First-principles data

HISS predicts that the (001) surface of Sr8Ag in I4/mmm (4.4 Å film) (remark: doubtful: it includes the strain energy of another functional's geometry) has a surface energy per unit area of 0.33 J/m². DFT (r2SCAN) predicts that the (0001) face of MgCu₂Zn₄ in R3̄m, No. 166 (t_film = 6.2 Å) has a surface energy per unit area of 1.12 J/m². DFT (r2SCAN) predicts that the (001) surface of Ti4Ir3 in P-1 (11.7 Å film) has a surface energy per unit area of 2.05 J/m². r²SCAN+SOC gives the (112̄0) face of IrRh₂Pt in R3̄m, No. 166 (t_film = 4.1 Å) (remark: doubtful: it includes the strain energy of another functional's geometry) a surface energy per unit area of 2.60 J/m². WC predicts that the (311) face of dinickel boride in Fm3̄m, No. 225 (t_film = 8.7 Å) (remark: doubtful: it includes the strain energy of another functional's geometry) has a surface energy per unit area of 2.76 J/m². vdW-DF3-opt2 gives the (100) surface of Ti3Co in Imm2 (8.6 Å film) (remark: doubtful: it includes the strain energy of another functional's geometry) a surface energy per unit area of 2.31 J/m². hybrid DFT (HSE06) gives the (010) face of ScAu₅ in C2/m, No. 12 (t_film = 4.1 Å) (remark: doubtful: it includes the strain energy of another functional's geometry) a surface energy per unit area of 1.16 J/m². rev-vdW-DF2 predicts that the (112̄0) face of YSiO in R3̄m, No. 166 (t_film = 7.5 Å) (remark: doubtful: it includes the strain energy of another functional's geometry) has a surface energy per unit area of 1.50 J/m². DFT-PBEsol gives the (010) face of Y₆PtZn₅ in Cmmm, No. 65 (t_film = 14.9 Å) a surface energy per unit area of 1.20 J/m². DFT (r2SCAN) gives the (110) face of LaPtAs in I4₁md, No. 109 (t_film = 8.9 Å) a surface energy per unit area of 0.99 J/m². DFT-PBEsol gives the (100) face of Zr₂AlSi₂ in Immm, No. 71 (t_film = 7.7 Å) a surface energy per unit area of 1.96 J/m². vdW-DF3-opt2 predicts that the (001) face of ZrNi₄P₂ in P4₂/mnm, No. 136 (t_film = 8.9 Å) (remark: doubtful: it includes the strain energy of another functional's geometry) has a surface energy per unit area of 2.29 J/m². hybrid DFT (HSE06) predicts that the (010) surface of Pt3Cu7 in C2/m (7.5 Å film) (remark: doubtful: it includes the strain energy of another functional's geometry) has a surface energy per unit area of 1.65 J/m². DFT (LDA) gives the (112̄0) face of SrYPt₂P₂ in P3̄m1, No. 164 (t_film = 8.2 Å) (remark: doubtful: it includes the strain energy of another functional's geometry) a surface energy per unit area of 1.55 J/m². DFT-PBEsol gives the (100) surface of TiMo2Al2 in P4/mbm (10.1 Å film) a surface energy per unit area of 2.80 J/m². DFT-PBEsol gives the (100) face of CaFeNiSi₂ in I4̄m2, No. 119 (t_film = 7.7 Å) a surface energy per unit area of 1.87 J/m². DFT (r2SCAN) gives the (110) surface of AgAt in F-43m (14.1 Å film) a surface energy per unit area of 0.07 J/m². DFT-PBEsol predicts that the (101) face of Sc₄Zn in I4/mmm, No. 139 (t_film = 6.4 Å) has a surface energy per unit area of 1.43 J/m². rMS-RPBEl gives the (101̄0) face of Pt₈Ag in P3̄1m, No. 162 (t_film = 8.3 Å) (remark: doubtful: it includes the strain energy of another functional's geometry) a surface energy per unit area of 2.15 J/m². r²SCAN+SOC predicts that the (100) face of CsRb₂MgBr₅ in Immm, No. 71 (t_film = 10.5 Å) has a surface energy per unit area of 0.18 J/m². r²SCAN+SOC predicts that the (100) face of Cu₅Ge in C2/m, No. 12 (t_film = 11.4 Å) (remark: doubtful: it includes the strain energy of another functional's geometry) has a surface energy per unit area of 1.53 J/m². DFT (r2SCAN) gives the (0001) face of Rh₃Pt in P6₃/mmc, No. 194 (t_film = 4.4 Å) a surface energy per unit area of 1.92 J/m². TM gives the (101̄0) face of CrFe₃Sb₄ in P3̄m1, No. 164 (t_film = 3.4 Å) (remark: doubtful: it includes the strain energy of another functional's geometry) a surface energy per unit area of 1.25 J/m². hybrid DFT (HSE06) gives the (112̄0) face of ordered YTe₀.₅S₀.₅ in P6₃/mmc, No. 194 (t_film = 4.0 Å) (remark: doubtful: it includes the strain energy of another functional's geometry) a surface energy per unit area of 0.78 J/m².